Simulation summary

compound	space group	system	functional	result
WMo$_2$	No. 164	-	LDA (VWN)	density of states N(E) averaged over approximately E$_F$ ± 0.2 eV 0.565 states/eV per atom; average v$_F$ 7.613 10⁵ m/s
orthorhombic NiGe	Pnma	+1.6% uniaxial strain along [100]	PBE	density of states N(E) averaged over approximately E$_F$ ± 0.2 eV 0.325 states/eV per atom; E$_{strained}$ − E$_{unstrained}$ 1.489 meV per atom; tension-positive uniaxial stress 2.039 GPa
Cu$_4$InBi	No. 187	at 4 gigapascals	TPSS	density of states N(E) averaged over approximately E$_F$ ± 0.2 eV 0.312 states/eV per atom
CoTe	P63/mmc	-	RPBE	density of states N(E) averaged over approximately E$_F$ ± 0.2 eV 0.922 states/eV per atom; average v$_F$ 3.341 10⁵ m/s